With PBEsol, we obtain for magnesium indium sulfide (MgIn$_{2}$S$_{4}$) (P$\bar{4}$2m) a static dielectric constant of 9.0.

With r2SCAN, we obtain for sodium gallate (NaGaO$_{2}$) (I$\bar{4}$2d) ((100) plane strained biaxially by -1%) a static dielectric constant of 7.1.